bixbyite In<sub>2</sub>O<sub>3</sub> (No. 206), (F<sub>O</sub> + F<sub>i</sub>) complex, charge +1, spin 1/2, about C1 symmetry, nucleus: In with 5 O at 2.10 to 2.23 Å and 1 F at 2.16 Å, 2.23 Å from the atom with the most spin / HSE06 / quadrupolar coupling constant C<sub>Q</sub> of ¹¹⁵In: 244 MHz / η: 0.58 / spin density integrated over the atom's Voronoi cell: 0.001 electrons / net s-electron spin within the atom's projector augmented-wave sphere: -0.006 electrons / integrated p spin density inside the atomic PAW sphere: -0.002 electrons / N<sub>d</sub>↑ − N<sub>d</sub>↓ in the atom's PAW sphere: 0.008 electrons
InGaZnO<sub>4</sub> (No. 10), (V<sub>Zn</sub> + V<sub>Zn</sub>) complex, Ga and Zn ordered in rows, charge -1, spin 1/2, about C1 symmetry, nucleus: In with 5 O at 2.09 to 2.18 Å, 3.23 Å from the atom with the most spin / DD-PBE0 on HSE06 geometries / quadrupolar coupling constant C<sub>Q</sub> of ¹¹⁵In: 273 MHz / spin density integrated over the atom's Voronoi cell: 0.002 electrons